Calculated properties

Crystal & Symmetry & Case & Theory & a$_{iso}$(¹⁴N) [MHz] & Nitrogen-14 anisotropic hyperfine parameter (A∥ − a)/2 [MHz] & ¹⁴N NQCC [MHz] & net spin within the atom's Voronoi cell [electrons] \\
\hline
β-Si3N4 & P63/m & vacancy of N, charge -2, spin 1/2, on the N site with 3 Si at a mean 1.74 Å, about Cs symmetry, nucleus: N with 3 Si at 1.71 to 1.82 Å, 3.79 Å from the atom with the most spin, mean of 2 alike & PBEsol on HSE06 geometries & 37.1 & 1.58 & -2.07 & 0.053 \\